Simulation summary

| Formula | Symmetry | Case | Theory | Remark | Result |
|---|---|---|---|---|---|
| trigonal Ca₂Cu₃ (11-20) surface | P-3m1, No. 164 | 8.2 Å film | r2SCAN+rVV10 | - | density of states within about 0.2 eV of the Fermi level 0.541 states/eV per atom |
| trigonal RbHgBiBr₆ | P312, No. 149 | Fᵢ⁰ center, 27-atom cell, from the pure elements | DFT-r2SCAN | doubtful: it includes the strain energy of another functional's geometry | defect formation energy -1.3 eV |
| orthorhombic Ba₂Ir₃AgSn₄ | C222, No. 21 | - | OFR2 | - | density of states within about 0.4 eV of the Fermi level 0.685 states/eV per atom |
| InAl4As2Sb3 | Cm | - | r2SCAN+SOC | - | mean electron mass 0.27 m_e |
| tetragonal CaNi₄Sb₂ (1 0 0) surface | P4₂/mnm, No. 136 | 11.3 Å film | rMS-RPBEl | - | density of states within about 0.2 eV of the Fermi level 0.829 states/eV per atom |
| monoclinic ordered Mg₀.₇₅Zn₀.₂₅Pt | C2/m, No. 12 | In_Zn center, 1 in 4 | SCAN+rVV10 | doubtful: it includes the strain energy of another functional's geometry | substitution energy 0.1 eV |
| rhombohedral MgSc₂O (11-20) surface | R3m, No. 160 | 4.8 Å film | DFT-r2SCAN | - | density of states within about 0.2 eV of the Fermi level 1.171 states/eV per atom |
| GaAl2N2P | P3m1 | Pb substituting for Al (site 3 of 4), 1 in 16 | DFT-PBEsol | - | substitution energy 3.2 eV |